DFT results

| compound | symmetry | system | theory | remark | result |
|---|---|---|---|---|---|
| Nb₆Se₁₃Ti | Pm | - | r²SCAN+rVV10 | the magnetic order is undecided | magnetic moment 0.15 μB per atom |
| Sr2CaZnGaAsO4 | P21/m | - | r2SCAN meta-GGA | - | magnetic moment 0.00 μB per atom |
| Ba₂O₆PdTi | Fm3̄m | - | r²SCAN+rVV10 | - | volume 12.7 Å³ per atom |
| OsPt₇Ru₈Sc₁₅V | Cm | element: V | r²SCAN, harmonic | - | root-mean-square displacement of V along one axis at 298 K by r2SCAN 0.075 Å |
| HfSSe₂(001) surface | P2₁/m | - | r²SCAN+rVV10 | - | ionization energy 5.77 eV |
| LiNO3 | R-3c | - | DD-r²SCANH | - | excess of the least direct gap over the band gap by DD-r2SCANH 0.42 eV |
| Ge₂NiO₆ | P4₂/mnm | - | the study of doping limits (r²SCAN, against HSE06's band edges) | - | p-type doping limit above the valence-band top 0.03 eV |
| CsF₄Tl₃ | P4/nmm | - | r²SCAN+rVV10 | - | volume 22.2 Å³ per atom |
| Ag₃Ga₄O₈(101̄1) surface | R3̄m | - | r2SCAN meta-GGA | - | surface energy 0.77 J/m² |
| Sc2Zr3In10Pb5 | F222 | (001) surface | r2SCAN meta-GGA | - | surface energy 0.70 J/m² |
| As₂Ni₆Zn₅ | R3̄m | - | r2SCAN meta-GGA | - | density 8.33 g/cm³; cohesive energy 3.35 eV/atom; states at Fermi level 0.552 per eV per atom |
| thorium nitride fluoride | R3̄m | - | r²SCAN+rVV10 | - | formation energy -3.18 eV per atom |
| BiCaIMg | R3̄m | - | r²SCAN+rVV10 | - | formation energy -1.12 eV per atom |
| Ag₂Al₆Au₂Co₃Cu₆ | I4/mmm | - | r2SCAN meta-GGA | - | volume 13.1 Å³ per atom |
| B₄In₂N₄O₆TiW(21̄1̄3) surface | P312 | - | r2SCAN meta-GGA | - | surface energy 1.11 J/m² |
| Ti2RuO6 | P42/mnm | - | r2SCAN meta-GGA | - | density 5.13 g/cm³; energy above competing phases 58 meV/atom; cohesive energy 6.19 eV/atom |
| Hf2V3Re | P63/mmc | (11-23) surface | r2SCAN meta-GGA | - | surface energy 2.81 J/m² |
| Nb₄O₁₁ | P1 | - | r2SCAN meta-GGA | - | electronic permittivity by r2SCAN 5.82 |
| IrTaO4 | Fdd2 | - | HSE06 hybrid DFT | - | volume 11.3 Å³ per atom |
| PSSe₂Zn(101) surface | P1̄ | - | r2SCAN meta-GGA | - | surface energy 0.12 J/m² |
| C₈Hf₂InSbZr₇ | P3m1 | - | r2SCAN meta-GGA | - | density 7.88 g/cm³; energy above competing phases 24 meV/atom; cohesive energy 7.17 eV/atom; states at Fermi level 0.25 per eV per atom |
| Na2Sr7O8 | P-3m1 | (0001) surface | r²SCAN+rVV10 | - | semilocal electron affinity -1.28 eV; semilocal ionisation energy 2.60 eV |
| HfKO₃ | Pm3̄m | - | r2SCAN meta-GGA | - | density 6.15 g/cm³; energy above competing phases 141 meV/atom; cohesive energy 5.84 eV/atom; states at Fermi level 0.47 per eV per atom |
| HfNi₆W | P6₃/mmc | - | r2SCAN meta-GGA | - | formation energy -0.19 eV per atom |